beta-gallium(III) oxide, complex formed by gallium-site zinc and gallium-site aluminum, charge 0, spin 1/2, on the Ga site with 4 O at a mean 1.84 Å and the Ga site with 6 O at a mean 2.00 Å, about C1 symmetry, nucleus: Ga with 4 O at 1.83 to 1.87 Å, 3.26 Å from the atom with the most spin by HSE06 (remark: the isotropic part lacks core polarization) -> principal ⁶⁹Ga hyperfine value (smallest in size) -22.4 MHz, principal ⁶⁹Ga hyperfine value (middle in size) -23.8 MHz, principal ⁶⁹Ga hyperfine value (largest in size) -24.3 MHz